DFT results

Formula & Space group & Case & Theory & Remark & Largest spin moment on one atom [μB] & measured \\
\hline
luzonite-type In₃GaAs₄ & P4̄3m & neutral gallium on the arsenic site (Ga_As), 32-atom supercell & HSE03 & - & 0.260 & - \\
NaLiCr2F8 & Immm & - & GGA-PBEsol & - & 2.315 & - \\
wurtzite CuI & P63mc & Cd substituting for Cu, 1 in 18 & LAK & - & 0.283 & - \\
CrBr₃ (chromium bromide) & R3̄ & sheet, 2 monolayers & r²SCAN+rVV10 & - & 3.044 & - \\
cubic perovskite KMnF₃ & Pm3̄m & - & mBJ & not the ground state & 4.656 & ordered moment = 5 μB (perovskite, for Mn) \\
CdI₂ (cadmium iodide) & - & aluminum substituting for cadmium (Al_Cd) in a sheet, doped with 25% aluminum, biaxially strained in-plane by +2.25% & r²SCAN & - & 0.287 & - \\
VOCl & Pmmn & sheet, 1 ML & r²SCAN & - & 1.861 & - \\
Na₄IrO₄ (sodium iridium oxide) & I4/m & - & r²SCAN & - & 0.453 & - \\
MnP₂SnS₆ & C2 & sheet, 2 monolayers & DFT-LDA & - & 4.057 & - \\
MgAl₂O₄ (magnesium aluminum oxide) & Imma & neutral magnesium on the aluminum site (Mg_Al) (4-fold site), 28-atom supercell & r²SCAN & - & 0.189 & - \\
Cs2NaFeF6 & Fm-3m & (110) surface, 9.2 Å film & GGA-PBEsol & - & 4.125 & - \\
WMo3S2Se6 & Cm & Bi substituting for Mo (site 1 of 3), 1 in 6 & r²SCAN+rVV10 & - & 0.223 & - \\
TiIn₃O₆ (titanium indium oxide) & R3 & - & RPBE & - & 0.345 & - \\
(001) wolframite-type MnMoO₄ surface & P2/c & slab thickness = 5.0 Å & LDA+U & not the ground state & 4.526 & - \\
GdRuPdSi₂ (gadolinium ruthenium palladium silicide) & I4̄m2 & (100) surface, slab thickness = 6.1 Å & r²SCAN & - & 7.162 & - \\
rutile MnF2 & P42/mnm & - & GGA-PBE & - & 4.545 & ordered moment = 5 μB (rutile, for Mn) \\
Li₂MnO₂ (lithium manganese oxide) & P3̄m1 & (0001) surface, slab thickness = 15.7 Å & PBEsol+U & - & 4.555 & - \\
double perovskite La₂CrFeO₆ & R3̄ & - & GGA-PBEsol & - & 3.587 & - \\
PbBiFeZrO6 & Imm2 & - & BLYP & - & 3.568 & - \\
CsCrS₂ (cesium chromium sulfide) & R3̄m & (112̄0) surface, slab thickness = 7.3 Å & SCAN & - & 3.098 & - \\
Cu₂FeSnS₄ (copper iron tin sulfide) & Fmm2 & - & HSEsol & - & 3.270 & - \\
Cu₂ReBr₆ (copper rhenium bromide) & R3̄ & sheet, 2 monolayers & rev-vdW-DF2 & - & 2.166 & - \\
Hf₃Fe₃Pb₂Ge (hafnium iron lead germanide) & P6̄ & - & GGA-PBE & - & 1.718 & - \\
Li2ReCl6 & R-3 & - & PBE+D3(BJ) & - & 2.198 & - \\